Simulation summary

cubic RuAl in Pm-3m, vacancy-mediated Ti diffusion, substituting for Al, as a complex with a vacant Al site by optB86b-vdW on r²SCAN geometries (remark: the same calculation in r2SCAN missed its lab check; the vacancy wasn't relaxed in its final electronic state) → activation energy of diffusion at a fixed vacancy concentration 3.27 eV